Calculated properties

hydrogenated amorphous silicon carbon nitride (SiCN:H) with 39 at.% H (model composition Si36N22C28H54), reaction Si-CH3 + NH3 → Si-NH2 + CH4 of one molecule with one Si-CH3 bond, a single 1.87 Å bond, picked for its low TS energy, between the attacked Si (bound to 2 N, 2 C) and the leaving C (bound to 3 H, 1 Si, angles to the bond 109°, 110°, 114°) by r²SCAN+rVV10 (remark: not checked against measurements; the glass is a bond-switching model) → initial-state energy (molecule next to the bond) referenced to the free gas and the bare glass -0.28 eV
amorphous SiO2, reaction Si-O + HCl → Si-Cl + H-O of one molecule with one Si-O bond, at one 1.62 Å bond picked as typical, with the attacked Si bonded to 4 O, and the leaving O to 2 Si at an angle of 140° to the bond by rev-vdW-DF2 on r²SCAN+rVV10 geometries (remark: not checked against measurements; a learned potential made the glass) → initial-state energy (molecule next to the bond) referenced to the free gas and the bare glass -0.44 eV
a-Si2N2O, reaction Si-O + HF → Si-F + H-O of one molecule with one Si-O bond, representative scissile bond of 1.64 Å, attacked Si center bearing 1 O and 3 N, departing O 2-fold coordinated by Si with a bond angle of 122° by PBE0-D3(BJ) on r²SCAN+rVV10 geometries (remark: not checked against measurements; a learned potential made the glass) → initial-state energy (molecule next to the bond) referenced to the free gas and the bare glass 0.09 eV
OSG (SiCOH) with one methyl group per Si atom (modeled as Si22C22O33H66), reaction Si-CH3 + H2O → Si-OH + CH4 of one molecule with one Si-CH3 bond, a single 1.84 Å bond, picked for its low TS energy, between the attacked Si (bound to 3 O, 1 C) and the leaving C (bound to 3 H, 1 Si, angles to the bond 111°, 111°, 112°) by rev-vdW-DF2 on r²SCAN+rVV10 geometries (remark: not checked against measurements; the glass is a bond-switching model) → initial-state energy (molecule next to the bond) referenced to the free gas and the bare glass -0.37 eV
phosphosilicate glass (P/Si molar ratio 0.125, simulated as Si32P4O74), reaction P-O + NH3 → P-NH2 + H-O of one molecule with one P-O bond, single site chosen for a low-energy product: bond length 1.58 Å, P under attack bound to 4 O, departing O bound to 1 P and 1 Si with a bond angle of 147° by PBE0-D3(BJ) on r²SCAN+rVV10 geometries (remark: not checked against measurements; the glass is a bond-switching model; other bonds change too) → initial-state energy (molecule next to the bond) referenced to the free gas and the bare glass -0.51 eV
Si27C18O45H54 supercell representing low-k OSG (SiCOH) with 2 terminal methyls per 3 Si, reaction Si-CH3 + HCl → Si-Cl + CH4 of one molecule with one Si-CH3 bond, attack at the Si of one SiO3C1 unit, 1.84 Å bond taken as typical, leaving C attached to 3 H and 1 Si at 107°, 112° and 113° to this bond by PBE0-D3(BJ) on r²SCAN+rVV10 geometries (remark: not checked against measurements; the glass is a bond-switching model) → initial-state energy (molecule next to the bond) referenced to the free gas and the bare glass 0.02 eV
hydrogenated amorphous silicon nitride (SiN:H) with 20% H (modelled as Si44N62H26), reaction Si-N + H2O → Si-OH + H-N of one molecule with one Si-N bond, at one 1.74 Å bond picked for a low transition state, with the attacked Si bonded to 4 N, and the leaving N to 1 H and 2 Si at angles of 115° and 124° to the bond by PBE0-D3(BJ) on r²SCAN+rVV10 geometries (remark: not checked against measurements; the glass is a bond-switching model) → initial-state energy (molecule next to the bond) referenced to the free gas and the bare glass 0.05 eV
amorphous SiOCN with 11% H (modelled as Si40O40N18C10H14), reaction Si-C + H2 → Si-H + H-C of one molecule with one Si-C bond, at one 1.84 Å bond picked as typical, with the attacked Si bonded to 1 O, 2 N and 1 C, and the leaving C to 2 H and 2 Si at angles of 106°, 113° and 114° to the bond by r²SCAN on r²SCAN+rVV10 geometries (remark: not checked against measurements; the glass is a bond-switching model) → initial-state energy (molecule next to the bond) referenced to the free gas and the bare glass -0.04 eV
hydrogenated amorphous silicon carbide (a-SiC:H, 42 at.% H, Si40C44H60 cell), reaction Si-CH3 + NH3 → Si-NH2 + CH4 of one molecule with one Si-CH3 bond, one site picked for a low TS, d(Si–C) = 1.85 Å, CN(attacked Si) = 4 C, CN(leaving C) = 3 H + 1 Si, angles to the bond at C = 105°, 111°, 116° by r²SCAN+rVV10 (remark: not checked against measurements; the glass is a bond-switching model) → initial-state energy (molecule next to the bond) referenced to the free gas and the bare glass -0.20 eV
amorphous SiBCN with 8 at.% H (Si28B24N54C8H10 model), reaction B-N + HF → B-F + H-N of one molecule with one B-N bond, at one 1.45 Å bond picked for a low transition state and for a low product, with the attacked B bonded to 3 N, and the leaving N to 1 H and 2 B at angles of 104° and 118° to the bond by r²SCAN on r²SCAN+rVV10 geometries (remark: not checked against measurements; the glass is a bond-switching model; this glass's gap and easiest reactions may be those of defects) → initial-state energy (molecule next to the bond) referenced to the free gas and the bare glass -0.57 eV
amorphous Si28B6P4O75 (BPSG, 3 B : 2 P : 14 Si), reaction Si-O + H2 → Si-H + H-O of one molecule with one Si-O bond, single reaction site picked for a low TS: breaking bond 1.6 Å, first shell of attacked Si 4 O, first shell of leaving O 2 Si, angle at leaving atom 149° by r²SCAN on r²SCAN+rVV10 geometries (remark: not checked against measurements; the glass is a bond-switching model) → initial-state energy (molecule next to the bond) referenced to the free gas and the bare glass 0.22 eV
a-Zr2Al2O7, reaction Al-O + NH3 → Al-NH2 + H-O of one molecule with one Al-O bond, one 1.79 Å bond screened for low product energy, nearest neighbours 4 O for the attacked Al and 2 Al plus 1 Zr for the leaving O, whose remaining bonds lie 112° and 135° from this one by r²SCAN on r²SCAN+rVV10 geometries (remark: not checked against measurements; a learned potential made the glass; other bonds change too; the search is unsure in glasses with a metal) → initial-state energy (molecule next to the bond) referenced to the free gas and the bare glass 1.27 eV
hydrogenated amorphous silicon, with 10% H (modelled as H12Si108), reaction Si-Si + H2O → Si-OH + H-Si of one molecule with one Si-Si bond, at one 2.37 Å bond picked as typical, with the attacked Si bonded to 4 Si, and the leaving Si to 4 Si at angles of 90°, 96° and 116° to the bond by r²SCAN+rVV10 (remark: not checked against measurements; a learned potential made the glass; some cells of the glass have a lower form) → initial-state energy (molecule next to the bond) referenced to the free gas and the bare glass 1.40 eV
amorphous SiO2 with one OH group to six Si (modelled as Si36O75H6), reaction Si-O + H2 → Si-H + H-O of one molecule with one Si-O bond, at one 1.63 Å bond picked for a low transition state, with the attacked Si bonded to 4 O, and the leaving O to 2 Si at an angle of 138° to the bond by rev-vdW-DF2 on r²SCAN+rVV10 geometries (remark: not checked against measurements; the glass is a bond-switching model) → initial-state energy (molecule next to the bond) referenced to the free gas and the bare glass -0.12 eV
a-Si4O5N2, reaction Si-O + H2O → Si-OH + H-O of one molecule with one Si-O bond, a single typical 1.62 Å bond between the attacked Si (bound to 4 O) and the leaving O (bound to 2 Si, bond angle 128°) by r²SCAN+rVV10 (remark: not checked against measurements; a learned potential made the glass) → initial-state energy (molecule next to the bond) referenced to the free gas and the bare glass -0.51 eV
fluorinated silicate glass (SiOF) containing 7 at.% F (Si36F8O68 cell), reaction Si-F + HCl → Si-Cl + HF of one molecule with one Si-F bond, scissile bond 1.58 Å, one site picked for a low-lying TS, Si reaction center bound to F (1.58 Å), O (1.61 Å), O (1.61 Å) and O (1.61 Å), departing F bound to 1 Si by r²SCAN on r²SCAN+rVV10 geometries (remark: not checked against measurements; the glass is a bond-switching model) → initial-state energy (molecule next to the bond) referenced to the free gas and the bare glass -0.17 eV
amorphous Si44O66 (SiOₓ, x = 1.5), reaction Si-Si + HF → Si-F + H-Si of one molecule with one Si-Si bond, at one 2.34 Å bond picked as typical, with the attacked Si bonded to 2 O and 2 Si, and the leaving Si to 4 Si at angles of 96°, 97° and 104° to the bond by r²SCAN on r²SCAN+rVV10 geometries (remark: not checked against measurements; the glass is a bond-switching model) → initial-state energy (molecule next to the bond) referenced to the free gas and the bare glass 0.04 eV
organosilicate glass (SiCOH) with CH3/Si = 1/3 (Si30C10O55H30 model), reaction Si-O + H2 → Si-H + H-O of one molecule with one Si-O bond, single site chosen for low product energy, bond length: 1.63 Å, attacked Si coordination: 3 O + 1 C, leaving O coordination: 2 Si, bond angle at that O: 145° by r²SCAN on r²SCAN+rVV10 geometries (remark: not checked against measurements; the glass is a bond-switching model) → initial-state energy (molecule next to the bond) referenced to the free gas and the bare glass 0.03 eV
amorphous Al2SiO5, reaction Si-O + HF → Si-F + H-O of one molecule with one Si-O bond, at one 1.63 Å bond picked as typical, with the attacked Si bonded to 4 O, and the leaving O to 2 Si at an angle of 170° to the bond by r²SCAN+rVV10 (remark: not checked against measurements; a learned potential made the glass; other bonds change too; the search is unsure in glasses with a metal) → initial-state energy (molecule next to the bond) referenced to the free gas and the bare glass -0.48 eV
amorphous HfSiO4, reaction Hf-O + H2 → Hf-H + H-O of one molecule with one Hf-O bond, at one 1.94 Å bond picked for a low transition state and for a low product, with the attacked Hf bonded to 7 O, and the leaving O to 2 Hf at an angle of 122° to the bond by r²SCAN on r²SCAN+rVV10 geometries (remark: not checked against measurements; a learned potential made the glass; other bonds change too; the search is unsure in glasses with a metal) → initial-state energy (molecule next to the bond) referenced to the free gas and the bare glass 0.47 eV
hydrogenated amorphous silicon carbon nitride (SiCN:H) with 21 at.% H (model composition Si46N32C26H28), reaction Si-C + HF → Si-F + H-C of one molecule with one Si-C bond, at a 1.91 Å scissile bond chosen as representative, where the attacked silicon has 2 N and 2 C ligands and the leaving carbon binds 4 Si, its other bonds at 98°, 118° and 137° to this one by r²SCAN+rVV10 (remark: not checked against measurements; the glass is a bond-switching model; this glass's gap and easiest reactions may be those of defects) → initial-state energy (molecule next to the bond) referenced to the free gas and the bare glass 0.20 eV